Simulation summary

Q: What does DFT (LDA) give for Ni2CuAl (I4/mmm)?
A: The density of states within about 0.2 eV of the Fermi energy is 0.314 states/eV per atom and the average electron speed at the Fermi level is 6.964 10⁵ m/s.